Q: What does r2SCAN give for Ni4Au5 [C2/m]?
A: The DOS near EF (about ±0.2 eV) is 0.872 states/eV per atom and the maximum site-projected spin moment is 0.526 Bohr magnetons.